Simulation summary

Compound  Space group  Method  Remark  Highest zone-center phonon [cm⁻¹]
Y2PdZnAl4  Amm2  PET-OMat-S (machine-learned potential)  without LO-TO splitting  346